First-principles data

Q: What does HSE06 at r2SCAN's lattice give for a pair made of a Si-on-N antisite defect and Ti on the Si site (Si(N)–Ti(Si)) in beta-silicon nitride (charge +3, Cs symmetry)?
A: The mean distance from Si to 3 N neighbours (for the defect's Si) is 1.711 Å.